When MgIrIn in Fddd is calculated with r2SCAN meta-GGA, the interband ε2 (0.5 eV) is 85, the interband ε2 (0.75 eV) is 35, the interband ε2 (1 eV) is 27, the interband ε2 (1.25 eV) is 19, the interband ε2 (1.5 eV) is 10 and the interband ε2 (2 eV) is 8.8. We ran r2SCAN meta-GGA on HoNiGa in Pnma and found that its interband ε2 (0.5 eV) is 82, its interband ε2 (0.75 eV) is 61, its interband ε2 (1 eV) is 37, its interband ε2 (1.25 eV) is 23, its interband ε2 (1.5 eV) is 20 and its interband ε2 (2 eV) is 18. We ran r2SCAN+rVV10 on La$_5$As$_4$Te in Immm and found that its interband ε2 (3 eV) is 8.2 and its interband ε2 (5 eV) is 8.4. We ran r2SCAN meta-GGA on LaZr4S8 in R-3m and found that its interband ε2 (0.5 eV) is 17, its interband ε2 (0.75 eV) is 4.9, its interband ε2 (1 eV) is 0.98, its interband ε2 (1.25 eV) is 0.35, its interband ε2 (1.5 eV) is 0.24 and its interband ε2 (2 eV) is 0.47. We ran r2SCAN meta-GGA on Sc2SiP in Cmcm and found that its interband ε2 (3 eV) is 14 and its interband ε2 (5 eV) is 9.0. We ran r2SCAN meta-GGA on RhCuZn$_4$ in Cmcm and found that its interband ε2 (3 eV) is 12 and its interband ε2 (5 eV) is 7.9. When Zr4Ni2In5 in P2/m is calculated with r2SCAN meta-GGA, the interband ε2 (0.5 eV) is 54, the interband ε2 (0.75 eV) is 38, the interband ε2 (1 eV) is 33, the interband ε2 (1.25 eV) is 29, the interband ε2 (1.5 eV) is 30 and the interband ε2 (2 eV) is 22. We ran r2SCAN meta-GGA on BaAlGe in P$\bar{6}$m2 and found that its interband ε2 (3 eV) is 13 and its interband ε2 (5 eV) is 7.9.